First-principles data

Compound, System, Theory, Remark, Difference in gas-referenced transition-state energy between the covered and clean surfaces (covered − clean) [eV]
HI(ads) → H(ads) + I(ads) over Mo(110) at 1.8 nm⁻² CH2CHCHCH2 precoverage, A = 1.12 nm², optB88-vdW//rev-vdW-DF2, the same calculation in rev-vdW-DF2 missed its lab check on clean surfaces' barriers; the layer has a lower arrangement that the search missed; the clean surface was searched harder than the layer; the saddle is mainly another motion than the bond's breaking; the clean surface's value is doubtful, 0.14
reaction Ru(C6H6)(tmm)* + O* → Ru(cyclo[CCHCHCHCHCH])(tmm)* + OH* on Ru(0001) precovered with 10.1 O per nm², "1.59 nm² cell, tmm: trimethylenemethane", optB88-vdW//rev-vdW-DF2, "the same calculation in rev-vdW-DF2 missed its lab check on clean surfaces' barriers; only an estimate, as no saddle converged; the clean surface's cell may differ in width", 0.89